First-principles data

Sc-site Cu at the Σ11 (113) symmetric grain boundary ([1-10] tilt axis) of L12-type Al<sub>3</sub>Sc (X_Sc substitutional at the GB, distance to GB plane 1.5 Å, one X atom per 1.11 nm²) was studied in r2SCAN meta-GGA (remark: not checked against measurements), where its segregation energy relative to a substitutional site in bulk Al<sub>3</sub>Sc (negative = favorable segregation) equals -1.12 eV.